Q: What does r²SCAN+rVV10 give for tetragonal KBaBiO₄ (I4mm)?
A: The formation enthalpy is -1.90 eV/atom.

Q: What does r²SCAN+rVV10 give for 2H-moly disulfide?
A: The formation enthalpy is -0.99 eV/atom.
In the lab, it shows a formation enthalpy of -276.1 kJ/mol, or -0.9539 eV/atom (single crystal, 298 K).

Q: What does DFT-r2SCAN give for tetragonal LuBi₂O₄Cl (P4/mmm)?
A: The formation enthalpy is -2.20 eV/atom.

Q: What does DFT-r2SCAN give for monoclinic Pb₃O₂Se (Cm)?
A: The formation enthalpy is -0.99 eV/atom.

Task: estimate the optB86b-vdW result for 1T-NbS2 (P-3m1).
Answer: formation enthalpy -1.11 eV/atom
In the lab, NbS2 (phase not stated) shows a formation enthalpy of -356 kJ/mol (298.15 K).

Task: estimate the r²SCAN+rVV10 result for triclinic CsS₃ (P1̄).
Answer: formation enthalpy -0.69 eV/atom

Task: estimate the r²SCAN+rVV10 result for rhombohedral Al₂SeS₂ (R3̄m).
Answer: formation enthalpy -1.09 eV/atom

Task: estimate the r²SCAN+rVV10 result for rhombohedral Cd₂SbCl₇ (R3̄m).
Answer: formation enthalpy -1.22 eV/atom

Task: estimate the vdW-DF-cx result for ZnAl2Se4 (I-4).
Answer: formation enthalpy -0.81 eV/atom

Task: estimate the DFT-r2SCAN result for monoclinic Ru₄SiP (P2₁/m).
Answer: formation enthalpy -0.43 eV/atom

Q: What does vdW-DF3-opt2 give for Y2PBr2 (R-3m)?
A: The formation enthalpy is -1.86 eV/atom.

Q: What does r²SCAN+D4 give for CdGe2I6 (P-31m)?
A: The formation enthalpy is -0.44 eV/atom.

Task: estimate the DFT-r2SCAN result for orthorhombic LaPt (Cmcm).
Answer: formation enthalpy -1.28 eV/atom
Measurements on it find a formation enthalpy of -199 kJ/mol, or -1.03 eV/atom (298 K, high temperature calorimetry).

Q: What does DFT-r2SCAN give for Ra2CeO4 (Pbam)?
A: The formation enthalpy is -3.11 eV/atom.

Task: estimate the DFT-r2SCAN result for cubic La₄Rh₇Tl₆ (Im3̄m).
Answer: formation enthalpy -0.43 eV/atom

Q: What does DFT-PBEsol give for orthorhombic LaThPbSb (Pmm2)?
A: The formation enthalpy is -0.75 eV/atom.

Task: estimate the DFT-HSE06 result for delafossite AgScO₂ (R3̄m).
Answer: formation enthalpy -2.39 eV/atom

Q: What does DFT-PBEsol give for tetragonal AcIr₄B₄ (P4₂/n)?
A: The formation enthalpy is -0.53 eV/atom.

Task: estimate the DFT-r2SCAN result for LiMg2MnH6 (R-3) (no spin).
Answer: formation enthalpy -0.27 eV/atom

Q: What does DFT-PBE give for hexagonal BaCuSi (P6₃/mmc)?
A: The formation enthalpy is -0.28 eV/atom.

Task: estimate the vdW-DF-cx result for rhombohedral ordered BeTe₀.₂₅Se₀.₇₅ (R3m).
Answer: formation enthalpy -0.68 eV/atom

Task: estimate the r²SCAN+rVV10 result for rhombohedral silver tantalate (AgTaO₃) (R3̄c).
Answer: formation enthalpy -2.27 eV/atom

Task: estimate the r²SCAN+rVV10 result for cubic La₂OsZn (Fm3̄m).
Answer: formation enthalpy -0.10 eV/atom

Task: estimate the r²SCAN+rVV10 result for monoclinic Hg₂GeO₄ (C2/c).
Answer: formation enthalpy -1.02 eV/atom